Crystal & Symmetry & Case & Functional & Remark & Result \\
\hline
ordered InP0.5Sb0.5 & R3m & C replacing P, 14.3% C substitution & PBE+D3(BJ) & - & D(E) averaged from about 0.4 eV below to about 0.4 eV above EF 0.139 states/eV per atom \\
ordered In0.5Al0.5As0.5Sb0.5 & R3m & Ge replacing Al, 1-in-7 replacement & PBE & - & D(E) averaged from about 0.4 eV below to about 0.4 eV above EF 0.141 states/eV per atom \\
MgCu2-type ZrV2 & - & Mn replacing vanadium, 1-in-16 replacement & r2SCAN & doubtful & D(E) averaged from about 0.4 eV below to about 0.4 eV above EF 1.450 states/eV per atom \\
Fe2CoPd & P4/mmm & Cu substituting for Co, 12.5% Cu & PBE & - & D(E) averaged from about 0.4 eV below to about 0.4 eV above EF 0.806 states/eV per atom; spin polarization near the Fermi level -59.57 %; net spin magnetic moment per cell 60.27 μ_B; maximum spin magnetic moment on a single atom 2.880 μ_B \\
IrCuAl4 & R-3m & Ag replacing Ir, 1-in-4 replacement & PBEsol & - & D(E) averaged from about 0.4 eV below to about 0.4 eV above EF 0.377 states/eV per atom \\
MoReS2Te2 & Imm2 & Sb replacing S (next to 2 Mo and 1 Re), 25% Sb substitution & rSCAN & - & D(E) averaged from about 0.4 eV below to about 0.4 eV above EF 0.492 states/eV per atom \\
ordered HfSSe0.5Te0.5 & Pm & neutral F at an interstitial site, 24-atom host supercell & SCAN & - & D(E) averaged from about 0.4 eV below to about 0.4 eV above EF 0.157 states/eV per atom \\
Ni8GeSi3 & Pm & Au substituting for Ni (site 7 of 8), 6.25% Au & PBE & - & D(E) averaged from about 0.4 eV below to about 0.4 eV above EF 0.443 states/eV per atom \\
La2SbBi & R-3m & neutral Bi-on-Sb antisite, 28-atom host supercell & PBEsol & - & D(E) averaged from about 0.4 eV below to about 0.4 eV above EF 0.211 states/eV per atom \\
TiNbC2 & P4/mmm & neutral C vacancy (next to 4 Nb and 2 Ti), 32-atom host supercell & r2SCAN & - & D(E) averaged from about 0.4 eV below to about 0.4 eV above EF 0.279 states/eV per atom \\
SnPtSe4 & P-3m1 & Bi replacing Se (next to 3 Sn), 1-in-16 replacement & PBE+D3(BJ) & - & D(E) averaged from about 0.4 eV below to about 0.4 eV above EF 0.298 states/eV per atom \\
BaFeNiAl9 & P-6m2 & neutral Ni interstitial, 24-atom cell & r2SCAN & - & D(E) averaged from about 0.4 eV below to about 0.4 eV above EF 0.267 states/eV per atom \\
Na4CaCS & P-6m2 & As substituting for S, 1 in 4 & LDA & - & D(E) averaged from about 0.4 eV below to about 0.4 eV above EF 0.235 states/eV per atom \\
ordered Ta0.5Nb0.5W & P2/m & neutral Ta vacancy, 32-atom host supercell & PBEsol & - & D(E) averaged from about 0.4 eV below to about 0.4 eV above EF 0.704 states/eV per atom \\
ordered Hf0.75Ti0.25N & Cmmm & - & PBE & - & D(E) averaged from about 0.4 eV below to about 0.4 eV above EF 0.369 states/eV per atom \\
InB3N2P2 & Cm & - & PBEsol & - & D(E) averaged from about 0.4 eV below to about 0.4 eV above EF 0.187 states/eV per atom \\
Hf3CN2 & P6322 & Se substituting for N (site 1 of 2), 8.33% Se & LAK & - & D(E) averaged from about 0.4 eV below to about 0.4 eV above EF 0.231 states/eV per atom \\
lautite (CuAsS) & Pnma & neutral As interstitial, 24-atom cell & LDA & doubtful & D(E) averaged from about 0.4 eV below to about 0.4 eV above EF 0.193 states/eV per atom \\
Pt3S2Se4 & P3m1 & Br replacing Se (site 4 of 4), 25% Br substitution & LDA & - & D(E) averaged from about 0.4 eV below to about 0.4 eV above EF 0.426 states/eV per atom \\
Hf4C3N & R-3m & Cl substituting for C (site 2 of 2), 1 in 12 & rSCAN & - & D(E) averaged from about 0.4 eV below to about 0.4 eV above EF 0.220 states/eV per atom \\
Ti3VSi2Ge2 & Pmmm & - & r2SCAN & - & D(E) averaged from about 0.4 eV below to about 0.4 eV above EF 0.591 states/eV per atom \\
Si2GeSn & Pmma & As substituting for Sn, 25% As & r2SCAN+rVV10 & doubtful & D(E) averaged from about 0.4 eV below to about 0.4 eV above EF 0.218 states/eV per atom \\
WIr3O8 & Immm & - & PBE & - & D(E) averaged from about 0.4 eV below to about 0.4 eV above EF 0.453 states/eV per atom \\
TiNbSi2 & Immm & As replacing Si, ε_biaxial = +0.5%, strain plane (001) in the ordered-cell basis, As doping level 25% & PBEsol+SOC & - & D(E) averaged from about 0.4 eV below to about 0.4 eV above EF 0.524 states/eV per atom \\
ScTaRu2Si2 & Pmn21 & - & r2SCAN+rVV10 & - & D(E) averaged from about 0.4 eV below to about 0.4 eV above EF 0.443 states/eV per atom \\
Mg2Hg & Pnma & - & r2SCAN+rVV10 & - & D(E) averaged from about 0.4 eV below to about 0.4 eV above EF 0.304 states/eV per atom \\
orthorhombic nickel germanide & Pnma & - & PBEsol & - & D(E) averaged from about 0.4 eV below to about 0.4 eV above EF 0.309 states/eV per atom \\
ordered W0.75Mo0.25Ge0.25Si1.75 & Amm2 & - & PBE & - & D(E) averaged from about 0.4 eV below to about 0.4 eV above EF 0.153 states/eV per atom \\
La2Hf3CN4 & R-3m & - & PBE & - & D(E) averaged from about 0.4 eV below to about 0.4 eV above EF 0.223 states/eV per atom \\
post-perovskite calcium iridate & - & - & LDA & - & D(E) averaged from about 0.4 eV below to about 0.4 eV above EF 0.529 states/eV per atom \\
NbSiC2 & P3m1 & Zr replacing Nb (site 3 of 3), 1-in-9 replacement & LDA & - & D(E) averaged from about 0.4 eV below to about 0.4 eV above EF 0.355 states/eV per atom \\
La2FeCoSi2 & P-4m2 & - & r2SCAN & doubtful: the average over energy may be far from the value at the Fermi level itself, and can even change the other way & D(E) averaged from about 0.4 eV below to about 0.4 eV above EF 0.486 states/eV per atom \\